With rev-vdW-DF2//r²SCAN+rVV10, we obtain for the reaction SiH3* + H* → SiH2* + H2(g) (elimination from an adsorbed fragment; the group's H leaves with the other site's H) at neighbouring atoms of two dimers in one row (Ge-SiH3 and Ge-H) on otherwise H-covered Ge(001) with a (2×1) reconstruction (surface cell area 2.56 nm²) (remark: not checked against measurements) a ΔE to the non-interacting products (reaction energy) of 0.86 eV and a reaction energy with products still adsorbed of 0.80 eV.